DFT results

We ran r2SCAN with HSE06 band edges on O at the P position in Al2AsP (space group P-4m2, tetragonal) and found that its unpaired electron count at charge +1 is 0.00, its unpaired electron count at charge 0 is 1 and its unpaired electron count at charge -1 is 0.00.